Computed values

Calculations on a vanadium-for-Mo substitution in Ta3MoAsP3 [Amm2, no. 38] (25% V doping) with HISS yield a D(E) averaged from about 0.4 eV below to about 0.4 eV above E_F of 0.241 states/eV per atom.